First-principles data

Within r2SCAN+rVV10, BaAu2Te2 in Pnma is found to have a volume of 28.8 Å³/atom.